Simulation summary

YMoB4 in Pbam, (100) surface, ending in B (out of YMoB) over B, YMo (out of YMoB), B, B, B, B, YMoB, B, B, YMoB and B, from the bulk band edges; hybrid DFT (HSE06); VBM depth below vacuum 4.64 eV
CuZn2(AsO4)2 in P-1, (011) surface, ending in Zn over O, from the bulk band edges; hybrid DFT (HSE06); VBM depth below vacuum 8.11 eV
SnGeTe2 (010) surface in Pm, terminated by half a plane of GeTe, with SnTe beneath, from the bulk band edges; r2SCAN+rVV10; VBM depth below vacuum 4.33 eV
Li2CoGeS4 in Pc, (010) surface, ending in LiCoS2 over S, from the bulk band edges; hybrid DFT (HSE06); VBM depth below vacuum 6.68 eV
ZnFeIrO6 (0001) surface in P-31c, terminated by 3 O, with FeIr beneath, from the bulk band edges; hybrid DFT (HSE06); VBM depth below vacuum 7.67 eV
orthorhombic BaCu2S2 (210) surface, S-terminated, with S and Ba beneath, from the bulk band edges; hybrid DFT (HSE06); VBM depth below vacuum 4.73 eV
BaMoOF4 (110) surface in Pbcm, F-terminated, with Ba beneath, from the bulk band edges; r2SCAN+U; VBM depth below vacuum 5.36 eV
beta-K2SO4-type Cs2ZnCl4 (010) surface, terminated by half a plane of Cl, with Cs2ZnCl2 and 2 Cl beneath, from the bulk band edges; r2SCAN+rVV10; VBM depth below vacuum 7.25 eV